At the HSE06 level, Cu$_2$Ba$_2$S$_3$O (No. 69) (remark: doubtful: the cell and its end members may not have kept one structure) shows a mixing enthalpy with respect to P4/mmm BaCuO$_2$ and P4/mmm BaCuS$_2$ of 95.84 meV/atom.